Computed values

| Compound | Case | Method | Remark | Result |
|---|---|---|---|---|
| the gas-phase protolysis IrF6 + CH3C(O)OH → Ir(CH3C(O)O)F5 + HF | - | r2SCAN-D4//ωB97X-D3(BJ) | the same calculation in ωB97M-V missed its lab check on transition metals' reaction enthalpies; strong spin-orbit coupling is left out | enthalpy of reaction at 298 K 30.0 kJ mol⁻¹ |
| abstraction reaction Ga(C2H5)3 + O → Ga(C2H4)(C2H5)2 + OH in the gas phase | - | PBE0-D3(BJ)//ωB97X-D3(BJ) | - | enthalpy of reaction at 298 K -63.5 kJ mol⁻¹ |
| the gas-phase ligand exchange TaHI4 + SiH4 → TaH2I3 + SiH3I | - | PW6B95-D3(BJ)//ωB97X-D3(BJ) | not checked against measurements | enthalpy of reaction at 298 K 65.2 kJ mol⁻¹ |
| gas-phase protolysis Pt(CH3)2(cod) + CH3SH → Pt(CH3S)(CH3)(cod) + CH4 | cod: 1,5-cyclooctadiene | r2SCAN-D4//ωB97X-D3(BJ) | the same calculation in ωB97M-V missed its lab check on transition metals' reaction enthalpies | enthalpy of reaction at 298 K -111.8 kJ mol⁻¹ |
| reaction of BCl2CH3 with HCl to form BCl3 and CH4 in the gas phase | - | CCSD(T)//ωB97X-D3(BJ) | - | enthalpy of reaction at 298 K -59.6 kJ mol⁻¹ |
| ReF6 + BCl3 → ReClF5 + BCl2F (gas-phase ligand exchange) | - | CCSD(T)//ωB97X-D3(BJ) | not checked against measurements; strong spin-orbit coupling is left out | enthalpy of reaction at 298 K -58.0 kJ mol⁻¹ |
| abstraction reaction In(CH3)3 + O → In(CH2)(CH3)2 + OH in the gas phase | - | PW6B95-D3(BJ)//ωB97X-D3(BJ) | - | enthalpy of reaction at 298 K -8.3 kJ mol⁻¹ |
| PtF6 + AlI3 → PtF5I + AlFI2 (gas-phase ligand exchange) | - | PW6B95-D3(BJ)//ωB97X-D3(BJ) | not checked against measurements; strong spin-orbit coupling is left out | enthalpy of reaction at 298 K -227.1 kJ mol⁻¹ |
| reaction of SiH2Cl2 with HBr to form SiH2BrCl and HCl in the gas phase | - | PBE0-D3(BJ)//ωB97X-D3(BJ) | - | enthalpy of reaction at 298 K 3.6 kJ mol⁻¹ |
| reaction of GeClI3 with HI to form GeI4 and HCl in the gas phase | - | PW6B95-D3(BJ)//ωB97X-D3(BJ) | - | enthalpy of reaction at 298 K -13.7 kJ mol⁻¹ |
| gas-phase reaction Hf(CH3)2Cp2 + Si(OH)3(Si(OH)3) → Hf(Si(OH)3)(CH3)Cp2 + Si(OH)3(CH3) | second reactant: a molecular model of an oxygen vacancy, which is an Si-Si bond; surface modeled: silica | r2SCAN-D4//ωB97X-D3(BJ) | not checked against measurements | enthalpy of reaction at 298 K -39.0 kJ mol⁻¹ |
| reaction of WHCl4 with H2 to form WH2Cl3 and HCl in the gas phase | - | ωB97M-V//ωB97X-D3(BJ) | this method missed its lab check on transition metals' reaction enthalpies; a structure keeps a stray imaginary mode; strong spin-orbit coupling is left out | enthalpy of reaction at 298 K 59.1 kJ mol⁻¹; Gibbs free energy change for the reaction at 100 °C and 1 bar 45.2 kJ mol⁻¹; Gibbs free energy change for the reaction at 200 °C and 1 bar 41.7 kJ mol⁻¹; Gibbs free energy change for the reaction at 300 °C and 1 bar 38.5 kJ mol⁻¹; Gibbs free energy change for the reaction at 400 °C and 1 bar 35.3 kJ mol⁻¹ |
| reaction of TaBr5 with CH3CH2OH to form Ta(CH3CH2O)Br4 and HBr in the gas phase | - | PW6B95-D3(BJ)//ωB97X-D3(BJ) | the same calculation in ωB97M-V missed its lab check on transition metals' reaction enthalpies | enthalpy of reaction at 298 K -39.0 kJ mol⁻¹ |
| gas-phase reaction Hf(CH3O)(MeCp)2(CH3) + Si(O)(OSiH3)2 → Hf(OSi(OSiH3)2(cyclo[C(CH3)CHCHCHCH]))(CH3O)(MeCp)(CH3) | second reactant: a molecular model of a silanone, which is an Si=O; surface modeled: silica | ωB97M-V//ωB97X-D3(BJ) | not checked against measurements | enthalpy of reaction at 298 K -240.9 kJ mol⁻¹; Gibbs free energy change for the reaction at 100 °C and 1 bar -171.0 kJ mol⁻¹; Gibbs free energy change for the reaction at 200 °C and 1 bar -150.8 kJ mol⁻¹; Gibbs free energy change for the reaction at 300 °C and 1 bar -130.6 kJ mol⁻¹; Gibbs free energy change for the reaction at 400 °C and 1 bar -110.4 kJ mol⁻¹ |
| bimolecular oxidative-addition reaction between Ru(C6H6)(g) and PH3(g) producing RuH(C6H6)(PH2)(g) | - | PBE0-D3(BJ)//ωB97X-D3(BJ) (ωB97X-V for some structures) | the same calculation in ωB97M-V missed its lab check on transition metals' reaction enthalpies | enthalpy of reaction at 298 K -217.0 kJ mol⁻¹ |
| SiBr(CH3)3 + Al(CH3)3 → Si(CH3)4 + Al(CH3)2Br (gas-phase ligand exchange) | - | ωB97M-V//ωB97X-D3(BJ) | not checked against measurements | enthalpy of reaction at 298 K -62.3 kJ mol⁻¹; Gibbs free energy change for the reaction at 100 °C and 1 bar -58.1 kJ mol⁻¹; Gibbs free energy change for the reaction at 200 °C and 1 bar -57.3 kJ mol⁻¹; Gibbs free energy change for the reaction at 300 °C and 1 bar -56.5 kJ mol⁻¹; Gibbs free energy change for the reaction at 400 °C and 1 bar -55.7 kJ mol⁻¹ |